Simulation summary

Y₃CO (C2/m)
functional: DFT-r2SCAN
crystal binding energy relative to isolated atoms: 6.09 eV per atom

Sc₇Ti₄N₁₂ (P1̄)
functional: DFT-r2SCAN
crystal binding energy relative to isolated atoms: 6.53 eV per atom
density of states at the Fermi energy: 0.112 per eV per atom

SnMoO₄ (Cmmm)
functional: DFT-r2SCAN
crystal binding energy relative to isolated atoms: 5.26 eV per atom